Q: What does DFT-r2SCAN give for ScMg7Ag24F48 in P-1?
A: The volume is 13.3 Å³ per atom.

Task: estimate the DFT-r2SCAN result for ZnBeS2 in R3m.
Answer: electronic permittivity by r2SCAN 5.19

Task: estimate the r2SCAN+rVV10 result for La5Ge3N in P63/mcm.
Answer: net moment 0.00 μB per atom

Q: What does r2SCANh give for Ag16LuB15Se32 in I-4?
A: The energy of formation is -0.20 eV per atom.

Task: estimate the DFT-r2SCAN result for the (110) surface of Zn2AuZr in Fm-3m.
Answer: work function 4.24 eV

Q: What does DFT-r2SCAN give for Cr3Ge in Pm-3n?
A: The energy of formation is 0.03 eV per atom.

Q: What does DFT-r2SCAN give for MoSr3O6 in R-3?
A: The density is 4.74 g/cm³, the energy above competing phases is 27 meV/atom and the cohesive energy is 5.64 eV/atom.

Q: What does DFT-r2SCAN give for a neutral Hg vacancy in Cu2HgGeSeS3 in Cm (Hg-rich)?
A: The defect formation energy is 0.65 eV.

Task: estimate the DFT-r2SCAN result for the (11-2) surface of YZrNi2 in P21/m (no spin).
Answer: work function 3.62 eV

Task: estimate the r2SCAN+rVV10 result for the (100) surface of zircon-type VYO4.
Answer: semilocal electron affinity 4.62 eV and semilocal ionisation energy 7.95 eV

Task: estimate the DFT-HSE06 result for PbCa3Se4 in Pmmm.
Answer: net moment 0.00 μB per atom

Task: estimate the DFT-r2SCAN result for the (131) surface of FeMn4Ge in Cmmm.
Answer: work function 4.29 eV

Q: What does DFT-r2SCAN give for the (001) surface of Al2MnCr3 in P4mm (remark: on the Cr side of (001), next to Cr)?
A: The barrier to splitting adsorbed H2 in r2SCAN is 0.13 eV, the barrier to splitting gaseous H2 in r2SCAN is 0.035 eV and the transition-state energy for splitting H2 in r2SCAN is 0.03 eV.

Q: What does HSEsol give for Pb11Cs12GeBr24Cl12 in Cm?
A: The net moment is 0.00 μB per atom.

Task: estimate the r2SCAN+rVV10 result for AgTmTe2 in P3m1.
Answer: volume 30.7 Å³ per atom

Q: What does r2SCAN, without spin-orbit coupling, over all directions give for Sr2SiS4 in P21/m?
A: The mean electron mass is 0.90 electron masses.